First-principles data

According to DFT-PBE, a Hg dopant on a Tl site in tetragonal thallium indium ditelluride (1 in every 8 substituted) (remark: doubtful) has a ΔE_sub of 1.08 eV.

According to PET-MAD-S 1.6 (machine-learned potential), P substituting for As (site 1 of 5) in Ga3Al2As5 in R3m (1 in 20) has a ΔE_sub of -0.11 eV.

At the PET-OMat-S+D3(BJ) (machine-learned potential) level, a Pb dopant on a Na site in NaCl-type sodium bromide (1 in every 16 substituted) shows a ΔE_sub of 3.28 eV.

At the PBE+D3(BJ) level, Se substituting for P (site 4 of 4) in Al3P2As in P3m1 (1 in 16) shows a ΔE_sub of 0.72 eV.

According to PET-OMAD-S (machine-learned potential), a Ge dopant on a Si site in FeB-type titanium monosilicide (1 in every 16 substituted) has a ΔE_sub of 0.39 eV.

According to PBE+D3(BJ), a Mg dopant on a Ga site (site 3 of 4) in InGaSe2 in No. 6 (1 in every 8 substituted) has a ΔE_sub of -0.07 eV.

According to DFT-r2SCAN, Zn substituting for Ga (site 2 of 2) in Ga2AlAs3 in P63mc (1 in 12) has a ΔE_sub of 0.82 eV.

At the DFT-PBE level, Na substituting for Li in ferroelectric LiNbO3 in R3c (1 in 8) shows a ΔE_sub of 0.70 eV.

According to DFT-PBE, a Zr dopant on a Ti site in TiTa2NbC4 in No. 160 (1 in every 4 substituted) has a ΔE_sub of 0.18 eV.

According to DFT-PBEsol, W substituting for Mo in Mo in Im-3m (1 in 32) (remark: doubtful: it includes the strain energy of another functional's geometry) has a ΔE_sub of 0.02 eV.

At the PET-OMAD-S (machine-learned potential) level, an Al dopant on a Si site (site 6 of 8) in GeSi4 in No. 8 (1 in every 24 substituted) shows a ΔE_sub of 0.48 eV.

According to PET-OMat-S (machine-learned potential), a Fe dopant on a Pt site in vacancy-ordered double perovskite cesium platinum iodide (1 in every 4 substituted) has a ΔE_sub of 0.70 eV.